Q: What does MS0 give for Ag₂GeS₂Te (space group Cmc2₁)?
A: The electron band mass is 0.12 m_e.

Q: What does LDA give for CSe₂ (space group P4₂/mnm) (under an applied pressure of 3 GPa)?
A: The electron band mass is 0.61 m_e.

Q: What does PBEsol+D3(BJ) give for C4F6 (space group R-3m) (remark: doubtful)?
A: The electron band mass is 8.12 m_e.

Task: estimate the r2SCAN result for BaMn₂F₆ (space group P3̄1m).
Answer: electron band mass 0.53 m_e

Task: estimate the r2SCAN result for Na₂AgTlF₆ (space group R3).
Answer: electron band mass 0.62 m_e

Task: estimate the WC result for AlN (space group Fm-3m) (+1.5% uniaxial strain along [001], other dimensions held).
Answer: electron band mass 0.39 m_e

Task: estimate the r2SCAN+D3(BJ)-ATM result for C₆Cl₂N₄S₂ (space group P2₁/c) (under an applied pressure of 4 GPa).
Answer: electron band mass 1.32 m_e

Task: estimate the r2SCAN result for Y₂S₂Se (space group C2).
Answer: electron band mass 0.48 m_e

Q: What does LDA give for AgAuN₂O₆ (space group P2) (under an applied pressure of 4 GPa)?
A: The electron band mass is 1.69 m_e.

Task: estimate the r2SCAN result for Rb₂SeCl₄Br₂ (space group I4/mmm) (lattice parameters set to Rb₂SCl₄Br₂ values).
Answer: electron band mass 0.46 m_e

Q: What does optB88-vdW give for Na₄CdAs₂ (space group R3̄m) (remark: doubtful: the differences between the cells may be largely numerical noise or rounding)?
A: The electron band mass is 0.14 m_e.

Task: estimate the LDA result for Sr₃PbS₄ (space group P4/mmm).
Answer: electron band mass 0.19 m_e

Task: estimate the PBEsol result for ordered Ba₀.₅Sr₀.₅In₂O₄ (space group Pm) (under an applied pressure of 4 GPa).
Answer: electron band mass 0.31 m_e

Q: What does PBEsol give for Rb₂SiH₅F (space group I4mm)?
A: The electron band mass is 0.57 m_e.

Q: What does HSE06 give for Ca₂C₃ (space group Pnnm) (remark: doubtful)?
A: The electron band mass is 0.66 m_e.

Task: estimate the r2SCAN+D3(BJ) result for C₄H₆N₂O₄ (space group P1̄) (under an applied pressure of 2 GPa) (remark: doubtful).
Answer: electron band mass 4.30 m_e

Task: estimate the WC result for TiSSe (space group I2₁2₁2₁) ([010] axis strained by +2%, remaining dimensions unchanged).
Answer: electron band mass 1.33 m_e

Task: estimate the MS1 result for ordered PbHf₀.₅Zr₀.₅O₃ (space group Fm3̄m).
Answer: electron band mass 0.27 m_e

Task: estimate the PBEsol result for Ga2AlPSe3 (space group Cm).
Answer: electron band mass 0.13 m_e

Q: What does optB88-vdW give for WO₃ (space group P4̄2₁m) (uniaxial [001] strain of -1.6%) (remark: doubtful)?
A: The electron band mass is 0.39 m_e.
Measurements on unstrained WO3 (P21/c) find an electron mass of 0.9 m_e (298 K, approximate value).

Task: estimate the HSE06 result for KClF₆ (space group R3̄m) (-0.8% equibiaxial strain in (112̄0)) (remark: doubtful: two programs disagree under PBEsol).
Answer: electron band mass 1.76 m_e

Task: estimate the PBEsol result for PtSeO₄ (space group Cmcm) (under an applied pressure of 5 GPa).
Answer: electron band mass 0.52 m_e

Task: estimate the PBEsol result for ordered SrTa₀.₅Nb₀.₅NO₂ (space group P4cc).
Answer: electron band mass 0.52 m_e

Q: What does HSE06+D3(BJ) give for C₁₈H₁₀Cl₂O₂S₂ (space group P2₁/c)?
A: The electron band mass is 1.72 m_e.

Task: estimate the HSE06 result for chalcopyrite AgGaSe₂ (applied [110]–[001] shear of +1.5%).
Answer: electron band mass 0.12 m_e

Q: What does rVV10 give for C4Se6 (space group P21/c) (remark: doubtful)?
A: The electron band mass is 1.36 m_e.

Task: estimate the BLYP result for Tl₂NbO₃F (space group I4mm) (remark: doubtful).
Answer: electron band mass 0.46 m_e

Task: estimate the r2SCAN result for KBi₂NbO₆ (space group C2/m) (remark: doubtful).
Answer: electron band mass 1.56 m_e

Task: estimate the PBEsol result for HgMg₂S₂Se (space group R3m).
Answer: electron band mass 0.11 m_e

Task: estimate the LAK result for Mg₆TiO₈ (space group Fm3̄m) (remark: doubtful).
Answer: electron band mass 3.16 m_e

Task: estimate the r2SCAN+D3(BJ) result for BiSe₂ (space group C2/m) (uniaxial [010] strain of -1.2%).
Answer: electron band mass 0.22 m_e

Q: What does r2SCAN give for CaMgPH (space group R3̄m) (-1% equibiaxial strain in (0001))?
A: The electron band mass is 0.52 m_e.